DFT results

an intermediate of the gas-phase ligand exchange Sc(N(CH3)2)3 + Zn(C2H5)2 → Sc(N(CH3)2)2(C2H5) + Zn(N(CH3)2)(C2H5), singlet, with both the old and the new bonds by ωB97X-D3(BJ) => r_Zn–N (bond formed during the reaction) 2.10 Å, zinc-nitrogen bond order from Mayer analysis for the bond that the reaction forms 0.38